Simulation summary

| Crystal | Space group | Method | Formation enthalpy [eV per atom] |
|---|---|---|---|
| orthorhombic CsAgZrTe2S | Pnma, No. 62 | r2SCAN+rVV10 | -1.17 |
| monoclinic NaLiSc2Hf4S12 | Cm, No. 8 | r2SCAN | -1.89 |